DFT results

According to DFT-PBEsol, Ti8FeCo3In4 [P1] has a density of states within about 0.4 eV of the Fermi energy of 0.892 states/eV per atom and a ΔH_mix relative to Ti2CoIn (C2/m) and Ti2FeIn (C2/m) of 1.697 meV atom⁻¹.
According to rMS-RPBEl, the (10-10) surface plane of β-sodium azide (thickness t = 6.3 Å) has a conduction band minimum below the vacuum level of 2.08 eV.
At the GW (G0W0 from r²SCAN) level, Zn3STe2 [C222, #21] shows a calculated largest spacing between adjacent energy levels near the Fermi level of 1.334 eV and a calculated energy of the lowest unoccupied state relative to the highest occupied state of 1.334 eV.
According to DFT-r2SCAN, Ca substituting for K in K2B2ZrO6 [R-3m] (1 in 8) has a cell parameter a of 5.306 angstrom, a unit cell dimension c of 17.02 angstrom, a doped-site bond distance d_avg, averaged over the 9 nearest neighbours of 2.664 angstrom and a relative change in mean atomic volume of -2.133 %.